Calculated properties

monoclinic Co2PdPtSi4 (Pm) (-2% uniaxial strain parallel to [010]) was studied in optB88-vdW (remark: doubtful: it includes the strain energy of another functional's geometry), where its energy relative to the unstrained cell equals 3.402 meV/atom.
Within DFT-PBE, rhombohedral Al3GaN4 (R-3m) (biaxially strained by +0.75% in the (11-20) plane) is found to have an energy relative to the unstrained cell of 1.775 meV/atom and a mean in-plane stress, positive in tension of 4.463 GPa.